First-principles data

surface reaction O2(ad) → 2 O(ad) on Ru(0001) with coadsorbed acetylacetonate (acac) at 2.5 nm⁻², 1.59 nm² cell, acac: acetylacetonate
functional: harmonic transition-state theory on RPBE//rev-vdW-DF2
remark: the barrier may be far too high, as the top wasn't joined to the reactant; no saddle, as the path falls straight to the products
log10 of the backward rate constant in s⁻¹ (300 °C, per site at unit coverages): -20.3

Cl–H bond scission of HCl* to Cl* + H* over Rh(211)
functional: harmonic transition-state theory on r2SCAN+rVV10//rev-vdW-DF2
remark: the same calculation in rev-vdW-DF2 missed its lab check on barriers; no saddle, as the path falls straight to the products; the slab's lower magnetic state isn't used; a reactant or product has no intact minimum
log10 of the backward rate constant in s⁻¹ (300 °C, per site at unit coverages): -3.0

SiH4* + Cl* → SiH3* + HCl* on Mo(110) (8.9 Cl/nm² precoverage), periodic surface cell of 1.12 square nanometres
functional: harmonic transition-state theory on RPBE//rev-vdW-DF2
remark: the layer rearranges into a higher form than its reference, and a lower one may exist; a lower path, on which other bonds change too, may exist; only an estimate, as no saddle converged
log10 of the backward rate constant in s⁻¹ (300 °C, per site at unit coverages): -3.5

SiICH3(a) → CH3(a) + SiI(a) at the Si-terminated NbSi2(10-12) surface
functional: harmonic transition-state theory on rev-vdW-DF2
remark: this method missed its lab check on barriers; a pose with a barely broken bond is lower; the surface itself rearranges
log10 of the backward rate constant in s⁻¹ (300 °C, per site at unit coverages): -1.2